Computed values

B4 zinc oxide, (F_O–Na_Zn) defect complex, charge 0, atom: Na with 3 O at 2.16 to 2.18 Å and 1 F at 2.19 Å, part of the defect by r2SCAN ΔSCF (remark: such values missed their lab check, which had only other elements) → Na 1s core-level binding energy shift relative to substitutional Na on the Zn site in charge state -1 0.92 eV, initial-state term of ΔEB(Na 1s) (reference: Na on the Zn site, defect charge -1) 0.83 eV, final-state contribution to the Na 1s core-level shift relative to Na on the Zn site in charge state -1 0.09 eV